According to r2SCAN meta-GGA, Au(Si) in alpha-quartz SiO2 (space group P3221) (charge state -3) has a Bader charge of O (mean over 2 atoms 2.0 Å from the defect's centre) of -1.38 e, a Bader charge of O (one atom 2.5 Å from the defect's centre) of -1.52 e, a Bader charge of Si (one atom 2.6 Å from the defect's centre) of 3.17 e, a Bader charge of O (one atom 2.6 Å from the defect's centre) of -1.53 e, a Bader charge of Si (one atom 3.0 Å from the defect's centre) of 3.19 e and a Bader charge of O (one atom 3.0 Å from the defect's centre) of -1.62 e.